Within r²SCAN-D4//ωB97X-D3(BJ), the gas-phase oxidative addition CuI + H2 → CuH2I (remark: the same calculation in ωB97M-V missed its lab check on transition metals' reaction enthalpies; a species has a lower, rearranged form; the path may end in a higher isomer of the product; a species is a high-lying triplet, not what would really form) is found to have an enthalpy of reaction at 298 K of 182.5 kJ/mol. Within PBE0-D3(BJ)//ωB97X-D3(BJ), the vapor-phase conversion of RhCl(CO)2 and N2O to RhOCl(CO)2 and N2 via oxygen transfer (remark: the same calculation in ωB97M-V missed its lab check on transition metals' reaction enthalpies) is found to have an enthalpy of reaction at 298 K of -19.6 kJ/mol.